DFT results

transition-state theory on ωB97M-V//r2SCAN+rVV10 run on OH-terminated amorphous SiO2 (4.1 OH nm⁻²), tetrakis(dimethylamido)titanium adsorbed on a full inhibitor layer of acetic acid (bound by AcOH + OH* → C2H3O2* + H2O; 3.4 per nm²), less one molecule per cell,, 1.45 nm² supercell (remark: not checked against measurements; one patch of a glass that a learned potential made; the slab has a lower form; with estimated vibrations) finished: Arrhenius activation energy of molecular desorption at 250 °C = 0.77 eV, log10 of the molecular desorption rate constant in s⁻¹ at 150 °C = 9.7, log10 of the molecular desorption rate constant in s⁻¹ at 250 °C = 11.4, log10 of the molecular desorption rate constant in s⁻¹ at 350 °C = 12.6
r2SCAN+rVV10 run on adsorbate-free Ru(0001), loss peak (mostly the antisymmetric C-H stretch of CH3 bonded to N) in the infrared difference spectrum (after less before, reacting groups only, field normal to the surface, 20 cm-1 line width) of the step NMe2* + H* → HNMe2 (earlier: HNMe2 dissociates at a bond to H), cell area 1.0 nm² (remark: such values missed their lab check in r2SCAN+rVV10; the product may have lower forms) finished: vibrational frequency in the harmonic approximation = 3036 cm-1